Computed values

With r2SCAN, we obtain for an O atom (bonded to 3 In; 3.63 Å from the defect) at an O vacancy (charge 0; the missing O was bonded to 3 In and 1 Ga; nearest metals In at 1.6 Å, In at 2.2 Å, In at 2.5 Å, Ga at 2.6 Å and Zn at 3.4 Å) in a-InGaZnO₄ (low density, 4.75 g/cc) (remark: not checked against measurements; a learned potential made the glass; with the core hole its sign may differ) an initial-state O 1s core-level binding energy shift relative to the O average in the defect-free film of -0.35 eV and a ΔEB(O 1s, initial state) with respect to the same site in the defect-free cell of -0.04 eV.
With ωB97X-D3(BJ), we obtain for gaseous Mo(MeCp)(CO)2⁺ (triplet, cation of: dicarbonyl(methylcyclopentadienyl)molybdenum) (remark: a ground state's spin is unsure) a net atomic charge of molybdenum in the Hirshfeld scheme of 0.57 e, a Hirshfeld charge of the methylcyclopentadienyl group of 0.30 e, a Hirshfeld group charge per coordinated carbonyl of 0.07 e, a Hirshfeld spin population ρ_spin(Mo) of 1.58, a Hirshfeld spin population of the methylcyclopentadienyl group of 0.15 and a Hirshfeld spin population on each CO ligand of 0.13.
Calculations on the reaction O-H* + HfCl4 → O-HfCl3* + HCl at a full inhibitor layer of 2,2,6,6-tetramethyl-3,5-heptanedione (enol) (bound by Hthd + OH* → C11H19O2* + H2O; 1.7 per nm²) on amorphous HfO₂ with 6.7 OH/nm² (1.19 nm² surface unit cell) with optB88-vdW//r2SCAN+rVV10 (remark: not checked against measurements; a surface atom is drawn up, over an unknown barrier; an unconfirmed saddle; one patch of a glass that a learned potential made) yield an ETS relative to the separated reactants of 0.38 eV, an activation barrier relative to the adsorbed state of 0.97 eV and an increase in TS energy caused by the inhibitor, relative to the uninhibited surface, each at its best site of 1.87 eV.
With r2SCAN+rVV10, we obtain for aniline adsorbed on Si(110), with one H on each top Si atom (1.25 nm² cell) a Δμz of the cell on adsorption, with z along the outward normal and positive meaning positive end outward of -0.10 e Å, a zero-point energy correction to the adsorption energy of 0.02 eV and an entropy of adsorption in the harmonic approximation at 250 °C and 1 bar of -160 J/(mol K).
Calculations on a surface O atom (bonded to Si, and to Hf of the adsorbate; 0.3 Å below the adsorbate-free surface's top heavy atom) beside the adsorbed product of the step O-HfCl3* + H2Se → O-HfCl2(SeH)* + HCl (earlier: HfCl4 binds at O-H and loses Cl as HCl) on α-cristobalite SiO₂(101) slab with single (Q3) silanols at a coverage of 4.9 nm⁻² (adsorbate coverage of 0.61 per nm²) with r2SCAN ΔSCF on r2SCAN+rVV10 geometries (remark: its lab check passed, but had no case like this; the product may have lower forms) yield an O 1s binding energy (referenced to the vacuum level of the adsorbate-free surface, calibrated to one measured line) of 537.16 eV, an EB(O 1s) − EB(substrate O 1s) of -0.82 eV, a ΔBE_initial(O 1s) vs. substrate peak of -0.11 eV and a final-state relaxation term in BE(O 1s) − BE(substrate O 1s) of -0.71 eV.
Calculations on the gas-phase dissociative ionization e⁻ + TiEtCl3 → TiCl3 + C2H5⁺ + 2 e⁻ with CCSD(T)//ωB97X-D3(BJ) (remark: not checked against measurements; some of this molecule's thresholds have a large triples correction) yield a thermochemical reaction threshold ΔE(0 K) of 10.40 eV.
Calculations on the gas-phase reaction WF5(NCO) → WF5 + NCO with a collision-limit estimate on PBE0-D3(BJ) (remark: not checked against measurements) yield a log10 of an upper bound on the high-pressure rate constant in s⁻¹ at 200 °C of -20.1, a log10 of an upper bound on the high-pressure rate constant in s⁻¹ at 300 °C of -13.1 and a log10 of an upper bound on the high-pressure rate constant in s⁻¹ at 400 °C of -8.2.
Calculations on the reaction H* + H* → H2(g) (recombinative desorption) at two neighbouring top atoms (Si-H and Si-H) on H-passivated 4H-SiC(0001) (surface cell area 0.98 nm²) with transition-state theory on r2SCAN+rVV10 (remark: this method missed its lab check on barriers; a spin crossing wasn't calculated) yield a log₁₀ of the first-order rate constant for barrier crossing at 1100 °C, in s⁻¹ of 3.9, a log₁₀ of the first-order rate constant for barrier crossing at 1350 °C, in s⁻¹ of 5.7 and a log₁₀ of the first-order rate constant for barrier crossing at 1600 °C, in s⁻¹ of 7.0.
With transition-state theory on optB88-vdW//r2SCAN+rVV10, we obtain for methoxo(methyl)bis(methylcyclopentadienyl)hafnium adsorbed on a full inhibitor layer of acetic acid (bound by AcOH → C2H3O2* + ½ H2; 6.7 per nm²), less one molecule per cell, on bare Cu(111) slab (1.48 nm² surface unit cell) (remark: not checked against measurements; the inhibitors move aside, over an unknown barrier; with estimated vibrations) an Arrhenius activation energy of molecular desorption at 250 °C of 0.78 eV, a log10 of the rate coefficient for molecular desorption in s⁻¹ at 150 °C of 9.4, a log10 of the rate coefficient for molecular desorption in s⁻¹ at 250 °C of 11.2 and a log10 of the rate coefficient for molecular desorption in s⁻¹ at 350 °C of 12.4.
Calculations on SiI2N(C(CH3)(NCH(CH3)2))(CH(CH3)2) adsorbed on Si-terminated NiSi2(111) with rev-vdW-DF2 yield a closest N(ads)–Si(surf) contact of 2.03 angstrom, a shortest adsorbate-surface Si-Si bond length of 2.33 angstrom, a d_max(C-C) within the adsorbate of 1.54 angstrom, a maximum C-N bond length within the adsorbate of 1.52 angstrom, a d(N–Si) in the adsorbate of 1.79 angstrom and a maximum Si-I bond length within the adsorbate of 2.53 angstrom.
With r2SCAN, we obtain for an O atom (bonded to 2 In and 1 Ga; 2.90 Å from the defect) at an O vacancy holding one H (charge +1; as H on metal; the missing O was bonded to 3 In and 1 Zn; nearest metals In at 1.9 Å, In at 2.5 Å, In at 2.5 Å, Zn at 2.6 Å and In at 3.3 Å) in non-crystalline In–Ga–Zn oxide with [In]:[Ga]:[Zn] = 5:1:3 (remark: not checked against measurements; a learned potential made the glass; includes a lasting rearrangement of the glass; without the cell's charged background, about 0.2 eV higher per unit of positive charge; with the core hole its sign may differ) an initial-state O 1s core-level binding energy shift relative to the O average in the defect-free film of -0.03 eV and a ΔEB(O 1s, initial state) with respect to the same site in the defect-free cell of 0.08 eV.
With HSE06 ΔSCF, we obtain for an O atom (bonded to 2 Si at 1.61 to 1.62 Å with an angle of 153°; 2.5 Å from the defect's centre; 4.9 Å into the amorphous SiO2 from the interface) at an O vacancy (charge 0; 5.5 Å into the amorphous SiO2 from the interface) in a stack of SiO2 on Si0.75Ge0.25(110) strained to Si (remark: atoms' shifts narrowly missed their lab check; one small model of the interface) an O 1s XPS peak shift toward higher binding energy from the average position inside the amorphous SiO₂ before the defect is introduced of -0.10 eV.
Calculations on the reaction O-H* + RuO4 → O-RuO3(OH)* on amorphous Ta₂O₅ with 4.7 OH/nm² (1.27 nm² supercell, gas pressure 10 Pa) with transition-state theory on optB88-vdW//r2SCAN+rVV10 (remark: r2SCAN+rVV10 missed its lab check on sticking probabilities; a lower path may exist; one patch of a glass that a learned potential made; the product can fall back, so it assumes a further step that takes 1 s; the slab has a lower form) yield a log₁₀ of the net reaction rate per surface site (s⁻¹) at 150 °C, side reactions ignored of -18.3, a log₁₀ of the net reaction rate per surface site (s⁻¹) at 250 °C, side reactions ignored of -17.4, a log₁₀ of the net reaction rate per surface site (s⁻¹) at 350 °C, side reactions ignored of -16.7 and a log₁₀ of the net reaction rate per surface site (s⁻¹) at 450 °C, side reactions ignored of -16.2.
Calculations on the reaction PH2(tBu) → PH(tBu)* + H* (PH2(tBu) = (tert-butyl)phosphine) on amorphous Al₂O₃ with 7.2 OH/nm² (1.11 nm² surface unit cell) with optB88-vdW//r2SCAN+rVV10 (remark: r2SCAN+rVV10 missed its lab check on barriers; one patch of a glass that a learned potential made; the slab has a lower form) yield an activation barrier relative to the adsorbed state of 2.48 eV and an ETS relative to the separated reactants of 1.46 eV.
Calculations on CH₃CH(CH₃)NCHCH(a) → CH₃CH(CH₃)N(a) + C₂H₂(a), NiSi(111), Ni/Si termination with harmonic transition-state theory on RPBE//rev-vdW-DF2 (remark: the surface itself rearranges) yield a decadic logarithm of the forward rate coefficient in s⁻¹ at 200 °C of -2.9, a decadic logarithm of the forward rate coefficient in s⁻¹ at 300 °C of -0.2, a decadic logarithm of the forward rate coefficient in s⁻¹ at 400 °C of 1.7 and a log10 of the reverse rate constant in s⁻¹ at 300 °C, per site at unit coverages of -1.0.
Calculations on an O vacancy holding one H (charge 0; as H on metal; the missing O was bonded to 3 Ga; nearest metals Ga at 1.6 Å, Ga at 1.8 Å, Ga at 2.3 Å, Ga at 3.4 Å and Ga at 3.5 Å) in amorphous oxide of Ga and Zn in the atomic ratio 5:1 with LAK on r2SCAN geometries (remark: not checked against measurements; a learned potential made the glass; this form is never the stable one in HSE06) yield an RMS field spread σB of the whole In, Ga and H EPR hyperfine pattern about its center of gravity of 166.9 mT, an rms EPR linewidth ΔB_rms (whole pattern, In, Ga and H hyperfine structure, top-contributing nucleus left out) of 8.6 mT and a spin PR (fraction of the ~170-atom supercell) of 0.021.
With CCSD(T)//ωB97X-D3(BJ), we obtain for the gas-phase ion-pair formation e⁻ + IrMe(CO)2 → IrMe(CO)⁻ + CO⁺ + e⁻ (remark: not checked against measurements) a thermochemical reaction threshold ΔE(0 K) of 13.72 eV.
With r2SCAN+rVV10, we obtain for ZnEt2 adsorbed on bare β-Mo2N(001) (adsorbed as the whole molecule, 0.69 per square nanometre) (remark: the surface is metastable, as it has a lower form; at best metastable, as a reacted form is lower in r2SCAN+rVV10) a shortest bond length between an Zn atom of the adsorbate and an Mo atom of the surface of 2.62 angstrom, a shortest bond length between an C atom of the adsorbate and an Mo atom of the surface of 2.57 angstrom, a largest Zn-C bond length change, adsorbed minus free molecule of 0.105 angstrom and a largest C-H bond length change, adsorbed minus free molecule of 0.018 angstrom.
With rev-vdW-DF2, we obtain for the reaction Ni(iPr-dad)2(g) + 3 AlH3(N(CH3)3)(g) → NiAl3(s) + 4 CH3CH(CH3)NCH2(g) + 3 N(CH3)3(g) + 5/2 H2(g) (iPr-dad: 1,4-diisopropyl-1,4-diazabutadiene) (remark: this method missed its lab check, putting depositions too far uphill) a ΔEel for the reaction of -0.67 eV, a ΔG_rxn (200 °C, each gas at 1 bar) of -4.71 eV, a ΔG_rxn (300 °C, each gas at 1 bar) of -5.54 eV and a ΔG_rxn (400 °C, each gas at 1 bar) of -6.37 eV.
With optB88-vdW//rev-vdW-DF2, we obtain for c-[C(CH₂CH₂)CHCHCHCH]* + O* → c-[C(CHCH₂)CHCHCHCH]* + OH* on Ru(101̄1) (remark: the same calculation in rev-vdW-DF2 missed its lab check; only an estimate, as no saddle converged) a transition-state energy relative to the separately adsorbed reactants of 1.16 eV.
With r2SCAN+rVV10//rev-vdW-DF2, we obtain for SiCl₃N(CH₃)₂ on tetragonal MoSi₂(112) with Si termination (remark: the same calculation in rev-vdW-DF2 missed its lab check on binding energies) a ΔG_ads (harmonic approximation, 200 °C, 10 Pa) of 0.41 eV, a ΔG_ads (harmonic approximation, 300 °C, 10 Pa) of 0.70 eV and a ΔG_ads (harmonic approximation, 400 °C, 10 Pa) of 0.99 eV.
With HSE06, we obtain for Ga_In in indium phosphide (InP) (charge state q = 0) a Ga-P bond length (4 nearest P atoms) of 2.42 angstrom and a Ga–P bond-stretching stiffness for each of the 4 P atoms closest to Ga of 4.7 eV/Å².
Calculations on CH₃N(CH)CH(a) → CH₃NCH(a) + CH(a), IrAl(110), Al/Ir termination with rev-vdW-DF2 yield a carbon-nitrogen distance in the activated complex (bond being broken) of 1.93 angstrom, a ν‡ (magnitude of the imaginary frequency, fixed slab) of 370 cm-1, a net Bader charge of the adsorbate at the transition state of -0.69 e and a zero-point vibrational energy correction to the forward reaction barrier of -0.10 eV.
With HSE06 on r2SCAN+rVV10 geometries, we obtain for zinc and hafnium co-doped GaN, rocksalt phase, at 8.33% and 8.33% of the cation sites, respectively (zero pressure, one Ga₄₀Zn₄Hf₄N₄₈ SQS) (remark: this method missed its lab check) a calculated band-gap energy (counting any defect levels) of 2.13 eV.
Calculations on a free-standing (010) film of 6 cation layers cut from monoclinic (P21/c) Hf0.5Zr0.5O2 (Hf and Zr in alternate planes, at +3% biaxial strain, bare) with r2SCAN+rVV10 (remark: not checked against measurements) yield an average nearest-neighbour bond length in cation plane 1 starting from the higher-vacuum-level face of 2.108 angstrom, an average nearest-neighbour bond length in cation plane 2 starting from the higher-vacuum-level face of 2.151 angstrom, an average nearest-neighbour bond length in cation plane 3 starting from the higher-vacuum-level face of 2.147 angstrom, an average nearest-neighbour bond length in cation plane 4 starting from the higher-vacuum-level face of 2.144 angstrom, an average nearest-neighbour bond length in cation plane 5 starting from the higher-vacuum-level face of 2.153 angstrom and an average nearest-neighbour bond length in cation plane 6 starting from the higher-vacuum-level face of 2.112 angstrom.
Calculations on the cyclic adsorbate cyclo[C(CCH)CCHCHCHCH] on a Mo(110) slab with r2SCAN+rVV10//rev-vdW-DF2 (remark: the same calculation in rev-vdW-DF2 missed its lab check) yield a formation energy referenced to gas-phase CH₄ and H₂ of 7.16 eV.
Calculations on the reaction [C6H13S]* + MoCl5 → Cl* + [C6H13S]MoCl4 at a full inhibitor layer of hexanethiol (bound by HexSH → C6H13S* + ½ H2; 6.1 per nm²) on bare W(110) (1.48 nm² cell, gas at 10 Pa) with transition-state theory on rev-vdW-DF2//r2SCAN+rVV10 (remark: not checked against measurements; each molecule is taken to wait as the bound ion; from a constrained structure, not a true saddle; the adsorbed precursor is ionized, so this holds only at about one per cell; the final products' energy is unknown; the top may be a constrained point on the way into the layer; with estimated vibrations) yield a log₁₀ of the net reaction rate per surface site (s⁻¹) at 250 °C, side reactions ignored of -31.9, a log₁₀ of the net reaction rate per surface site (s⁻¹) at 400 °C, side reactions ignored of -25.0 and a log₁₀ of the net reaction rate per surface site (s⁻¹) at 550 °C, side reactions ignored of -20.6.
With PBEsol, we obtain for wurtzite-structure GaN with an overall cation-site Sc fraction of 41.7% and the dopants filling adjacent cation layers along c in turn (Ga₂₈Sc₂₀N₄₈ supercell, cell relaxed to zero stress, no domain walls) (remark: not checked against measurements) a 33 component of the piezoelectric stress tensor e of 1.09 C m⁻², a 31 component of the piezoelectric stress tensor e of -0.38 C m⁻², a 15 component of the piezoelectric stress tensor e of -0.33 C m⁻² and an effective thin-film piezoelectric coefficient e31,f of -0.88 C m⁻².
With binary-encounter-Bethe (BEB) theory on Hartree-Fock orbitals with an ωB97M-V threshold, we obtain for gaseous TaBr (name: tantalum monobromide) (remark: not checked against measurements; its ionization threshold is unsure; Hartree-Fock's electronic state may differ from DFT's; a ground state's spin is unsure) a maximum total EI cross section of 9.56 Å² and an electron kinetic energy at the ionisation cross-section peak (E_peak) of 56 eV.
With RPBE ΔSCF on r2SCAN+rVV10 geometries, we obtain for a C atom (in C4F2; bonded to F and 2 C) of reacted hexafluorobutadiene (split into C4F2 (on N and Ta) and 4 × F (on Ta)) on clean, distorted cubic TaN(100) surface (adsorbate coverage of 0.65 per nm²) (remark: its lab check passed, but had no case like this; the thin slab distorts; the surface is metastable, as it has a lower form; the slab is probably too thin, so it may be 0.4 eV off; other products may be lower) a BE(C 1s) relative to the Fermi edge with single-line experimental calibration of 285.99 eV.
With r2SCAN+rVV10, we obtain for atomic O adsorbed on hydroxylated anatase TiO2(001), with 4.7 terminal OH per nm² (0.78 adsorbates per nm²) (remark: the real surface's reconstruction is left out; a bond of the surface opens) an E_def,surf of 1.98 eV, an interaction term of the adsorption energy, with adsorbate and surface in their deformed geometries of -4.04 eV, a non-local dispersion part of the adsorption energy of -0.14 eV, a change in zero-point vibrational energy on adsorption of 0.09 eV and a highest harmonic ν̃ of the adsorbate of 915 cm-1.
With LDA, we obtain for wurtzite AlN with Lu on 8.33% of the cation sites ((0001) film at +3% biaxial strain, one quasi-random Al44Lu4N48 cell, uniform polarization reversal through the layered hexagonal structure) (remark: not checked against measurements) a polarization switching barrier of 160.9 meV per formula unit, an energy of the polarization-reversed state with respect to the starting state, for a fixed dopant arrangement of 0.2 meV per formula unit and a ½ΔP on switching, c-axis component of 112.4 μC/cm2.